Compound, Symmetry, Case, Method, Remark, Result
LaRhCoAs₂, P4/nmm, -, r2SCAN meta-GGA, -, density of states within about 0.4 eV of the Fermi energy 0.506 states/eV per atom
ZrCuGe, I4/mmm, "point defect Ga_{Ge}, doped with 25% gallium", HISS, -, density of states within about 0.4 eV of the Fermi energy 0.321 states/eV per atom
TaNi₆Ga, P6̄m2, "point defect Oᵢ[0], 24-atom host supercell", SOGGA, -, density of states within about 0.4 eV of the Fermi energy 0.588 states/eV per atom
hcp Co, P63/mmc, "Ir substituting for Co, 1 in 36", DFT (PBEsol), -, density of states within about 0.4 eV of the Fermi energy 1.038 states/eV per atom; DOS spin polarization near EF -37.62 %; total spin moment ms of the cell 56.09 μB; largest atomic spin magnetic moment 1.696 μB
Mg₁₅Sb, P6̄m2, "point defect V_{Mg}[0] (site 5 of 5), 48-atom host supercell", vdW-DF-cx, -, density of states within about 0.4 eV of the Fermi energy 0.409 states/eV per atom
TiCo₈, I4/mmm, "point defect V_{Co}[0] (next to 10 Co and 2 Ti), 27-atom host supercell", r²SCAN+rVV10, doubtful, density of states within about 0.4 eV of the Fermi energy 0.731 states/eV per atom; DOS spin polarization near EF -62.95 %; total spin moment ms of the cell 35.63 μB; largest atomic spin magnetic moment 1.834 μB
Pt₅PbSi, P4/mmm, -, optPBE-vdW, -, density of states within about 0.4 eV of the Fermi energy 0.257 states/eV per atom
TiRh₅Zn₂, I4/mmm, -, HSE06 hybrid DFT, -, density of states within about 0.4 eV of the Fermi energy 0.381 states/eV per atom
6H-BaFeO₃, P6₃/mmc, "point defect Li_{Fe} (site 2 of 2), 1 out of 6", HSE06 hybrid DFT, -, density of states within about 0.4 eV of the Fermi energy 0.004 states/eV per atom; total spin moment ms of the cell 17 μB; largest atomic spin magnetic moment 3.944 μB
YIrZn, Cmcm, -, vdW-DF, -, density of states within about 0.4 eV of the Fermi energy 0.477 states/eV per atom
Hf₄Co₇Ge₆, Im3̄m, -, DFT (PBEsol), -, density of states within about 0.4 eV of the Fermi energy 0.514 states/eV per atom
RuCoAl₂, Pmm2, "point defect Cᵢ[0], 24-atom host supercell", r2SCAN meta-GGA, -, density of states within about 0.4 eV of the Fermi energy 0.373 states/eV per atom